Calculated properties

Crystal, Symmetry, Case, Theory, Remark, Result
rhombohedral MoS2, -, As_i center, DD-RSH-CAM, a lower state may be missing; this method missed its lab check, (+1/-1) defect level above the top of the valence band 0.54 eV; (+1/-1) defect level below the bottom of the conduction band 0.84 eV
monoclinic HfO2, -, "Ru_Hf center, lowest-energy configuration for each charge state", HSE06 hybrid DFT, not checked against measurements, (0/-1) defect level above the top of the valence band 2.74 eV; pressure coefficient of ε(0/-1) − E_V 14 meV/GPa; ∂(E_CBM − ε(0/-1))/∂P -14 meV/GPa
4H-SiC, "P6_3mc, hexagonal", "Mo_Si center, Wyckoff 2a site, 4-fold coordinated by C, mean neighbour distance 1.88 Å", G0W0 from r2SCAN + r2SCAN relaxation energies, less sure for a partly filled d or f shell; the host's gap may be too narrow; not converged with the cell's size; not checked against measurements, (+2/+1) defect level above the top of the valence band 0.78 eV
O interstitial in an amorphous In-Ga mixed oxide (In:Ga = 1:1 by moles of metal), -, site-averaged, HSE06 hybrid DFT, "a learned potential made the glass; not checked against measurements, and a related check on crystals missed", (0/-2) defect level above the top of the valence band 1.71 eV
interstitial O in amorphous InGaZnO4, -, "at a site where it rests at charge 0 as a peroxide ion, with O bonded to Ga at 1.86 Å, and O bonded to Zn at 2.01 Å, In at 2.15 Å", r2SCAN meta-GGA, "a learned potential made the glass; not checked against measurements, and a related check on crystals missed; one site in one model", (0/-2) defect level above the top of the valence band 0.66 eV
excess Cd atom in non-crystalline SiO2, -, "most stable site in each amorphous cell, cell-averaged", DD-PBE0 on r2SCAN geometries, not checked against measurements; a learned potential made the glass, (+2/+1) defect level above the top of the valence band 4.71 eV; (+1/0) defect level above the top of the valence band 5.25 eV
diamond cubic Si, Fd-3m, "As on Si's site next to C on Si's site, net spin 0 μB at charge +1 and 1 μB at charge 0", DD-r2SCAN, the pair isn't bound at some charges, (+1/0) defect level above the top of the valence band 0.50 eV; (+1/0) defect level below the bottom of the conduction band 0.65 eV
cubic Y2O3, "Ia-3, cubic", C_i center, DD-RSH-CAM, a lower state may be missing; the host's gap may be too wide; this method missed its lab check, (+4/+2) defect level above the top of the valence band 3.70 eV; (+4/+2) defect level below the bottom of the conduction band 3.38 eV; (-1/-2) defect level above the top of the valence band 5.92 eV; (-1/-2) defect level below the bottom of the conduction band 1.16 eV